gallium nitride, Na substituting for Ga (Na_Ga), charge +1, C3v symmetry, local vibrational mode: the 2nd highest of 3, mostly of atoms other than the defect's Na, in a phonon gap; PBEsol at r2SCAN's lattice (remark: its lab check passed, but had no case like this; the ground state's spin is unsure); harmonic frequency: 451 cm⁻¹
normal Si-O bond in the near-interface region of the SiO2/Si(001) stack, 0.5 Å into the Si from interface 1, total charge 0, reaction: Si-O + H2 → Si-H + H-O; r2SCAN + harmonic transition-state theory (remark: one path at one site in one model; only H's modes are counted; no tunnelling; not checked against measurements); forward kinetic isotope effect, k_H/k_D, at 125 °C: 2.0; forward kinetic isotope effect, k_H/k_D, at 400 °C: 2.0; H/D KIE for the reverse step at 125 °C: 4.1; H/D KIE for the reverse step at 400 °C: 2.5
(0001)-oriented β-Si3N4 with 6.0 NH2 and 6.0 NH surface species per nm², band of the Si-N stretch of NH2 bonded to Si (mixed with the motion of the slab's own bonds; 7 modes per cell) at the reacting site before the step N-H* + HfI4 → N-HfI3* + HI, cell area 1.5 nm²; GGA-PBEsol (remark: such values missed their lab check in r2SCAN+rVV10); harmonic freq. (intensity-weighted avg.): 822 cm⁻¹
isolated slab with 6 metal-atom layers built from bulk P21/c HfO2 in the (-111) orientation, 2×1 cell, bare faces, 2 yttrium in place of hafnium and 1 oxygen vacancy per 87 Å² cell, dopants in the middle layers; r2SCAN+rVV10 (remark: not checked against measurements); dissolution energy of bixbyite Y2O3 with displaced host cations forming monoclinic HfO2: 0.867 eV per Y; magnitude of the dopant-induced change in the vacuum potential step across the slab: 0.21 eV